Compound & Space group & Theory & Result \\
\hline
Pr$_{2}$TeSe$_{2}$ & No. 122 & r2SCAN+rVV10 & formation energy -2.0 eV per atom \\
Sr2ZnO2Cl2 & I4/mmm & r2SCAN & volume 18 Å³ per atom \\